Calculated properties

According to r2SCAN, Hf5Si4 (space group P41212) has a single-axis rms displacement u_rms (Hf, 298 K) of 0.060 Å and a single-axis rms displacement u_rms (Si, 298 K) of 0.067 Å.
At the r2SCAN level, ordered Mg0.5Hg0.5S (space group Cm) shows a static k value of 11.8.
At the PBEsol on HSE06 bands level, free holes in zircon-type ScVO4 (space group I41/amd) shows a charge-carrier drift mobility μ at a temperature of 300 K of 4.3 cm² V⁻¹ s⁻¹, a μw (300 K) of 36 cm² V⁻¹ s⁻¹, a diffusion coefficient D at 300 K of 0.11 cm²/s, a τm(300 K) of 8.3 fs, an acoustic phonon contribution to resistivity (to the nearest 5%) of 0.00 and a conductivity mass (300 K) of 3.4 mₑ.
According to r2SCAN, beta-MgMoO4 (space group C2/m) has a VBM shift per unit temperature at 300 K excluding lattice expansion of 0.63 meV/K, a VBM ZPR (fixed lattice) of 371 meV and a VBM renormalization at 300 K without thermal expansion of 483 meV.